Simulation summary

- MgNiIn4Al4F30 (P-1): r²SCAN+rVV10 theoretical band gap Eg 2.10 eV
- Ti7N8 (P4/mmm): r2SCAN E_f -1.74 eV atom⁻¹